Calculated properties

FePt₂Be in No. 139, (213) slab; DFT-r2SCAN; surface energy 1.91 J m-2
L12 Fe₃Ge; DFT-r2SCAN; mass density 8.13 g/cm^3; energy relative to the most stable decomposition products -18 meV/atom; E_coh 4.54 eV atom⁻¹; total DOS at the Fermi energy 0.35 per eV per atom
CaCo₄(TeO₃)₄Cl₂ in No. 15; HSE06+D3; theoretical direct band gap 4.14 eV; mass density 4.96 g/cm^3; energy relative to the most stable decomposition products 2 meV/atom
BeAl₂SiN₄ in No. 7; r2SCAN+rVV10; bulk modulus B 223 GPa
V₂RuB₂ in No. 127; the RPA on formation and cohesion (on r2SCAN's orbitals); RPA formation energy -0.62 eV atom⁻¹
ZnGaPS in No. 160; AFQMC on cohesion (against r2SCAN); AFQMC correction to the cohesive energy 0.07 eV atom⁻¹
CrZrN₂ in No. 62; DFT-r2SCAN; volume per atom 10.4 Å^3/atom
PbSnO4 in I-4; DFT-r2SCAN; net spin moment 0.00 Bohr magnetons per atom
Ni₇O₈ in No. 225, (311) slab; r2SCAN+U (remark: may be polar); surface energy 1.84 J m-2
LuNi4As2 in P42/mnm, (221) surface, no spin; DFT-r2SCAN; surface energy 1.48 J m-2
Ti₃GeN₂ in No. 194; DFT-r2SCAN; net spin moment 0.00 Bohr magnetons per atom
Sr₄Ni₃C₅ in No. 12; PBEsol+DMFT at 600 K with a fixed double counting, paramagnetic; Eg (DMFT, paramagnetic) 0.0 eV; m*/m_band (DMFT) 1.15; DMFT Sommerfeld coefficient per mole of formula units 7.8 mJ/(mol K²); largest DMFT instantaneous local moment m_inst along the spin quantisation axis 1.02 μ_B; largest long-lived local moment along one axis in paramagnetic DMFT 0.08 μ_B
double perovskite Ba₂CoReO₆; r2SCAN+U; theoretical band-gap energy 0.13 eV
Ta₃NbV₄O₂₀ in No. 6; derived from G₀W₀@HSE06; band gap increase from HSE06 to G0W0 0.69 eV
zinc-blende boron monophosphide in No. 216; G0W0 with the Wannier-Mott model (from r2SCAN) (remark: estimated for the indirect exciton, with the direct one at 4.49 eV, and with the binding by the Wannier-Mott model); theoretical G0W0+BSE optical gap 2.11 eV; vs experiment: band gap 2.1 eV (indirect)
Li₂BaSe₂ in No. 164; DFT-r2SCAN; mass density 4.00 g/cm^3; energy relative to the most stable decomposition products 37 meV/atom; E_coh 3.83 eV atom⁻¹
BaNb2O3(PO4)2 in R-3m; DFT-r2SCAN; shear modulus 53 GPa; elastic modulus 131 GPa
Ca₂Cd₃Sn₆ in No. 63; DFT-HSE06; theoretical band-gap energy 0.00 eV
layered perovskite Sr2RuO4 in I4/mmm; DFT-r2SCAN (remark: the magnetic order is undecided); net spin moment 0.29 Bohr magnetons per atom
cubic barium difluoride; DFT-HSE06; theoretical direct band gap 8.95 eV; vs experiment: smallest direct gap 11.0 eV (fluorite, single crystal, Γ15-Γ1 interband transition, above exciton peak, reflection spectra)
vanadium(II) oxide in No. 59, (101) slab; DFT-r2SCAN; surface energy 1.40 J m-2
SrCaAl2Si2N6 in P1; DFT-r2SCAN; shear modulus 100 GPa; elastic modulus 251 GPa
Sn₂Te₅ in No. 160; rev-vdW-DF2; volume per atom 32.5 Å^3/atom
Ti₂Mn₄Al₃ in No. 164, (022̄3) slab; DFT-r2SCAN; vacuum work function 3.69 eV
delafossite copper aluminum dioxide in No. 166; the RPA on formation and cohesion (on r2SCAN's orbitals); RPA formation energy -2.37 eV atom⁻¹; RPA cohesive energy 5.22 eV atom⁻¹
MnFeGa2 in Pmmm; DFT-r2SCAN; shear modulus 69 GPa; elastic modulus 173 GPa
strontium zirconium trioxide in No. 62, (121) slab; DFT-r2SCAN; surface energy 1.32 J m-2
CaTh4Pd15 in P4/mmm; DFT-r2SCAN; shear modulus 58 GPa; elastic modulus 153 GPa
V₂PdN in No. 194; DFT-r2SCAN; net spin moment 0.00 Bohr magnetons per atom
Mg₂BN₂Cl in No. 15; diffusion Monte Carlo on cohesion (with LDA's fixed nodes, against r2SCAN); DMC correction to the cohesive energy -0.03 eV atom⁻¹
yttrium nickelate in No. 62; DFT-r2SCAN; net spin moment 0.20 Bohr magnetons per atom
CaBeO₂ in No. 152, (011̄2) slab; DFT-r2SCAN; E_vac − E_VBM 5.37 eV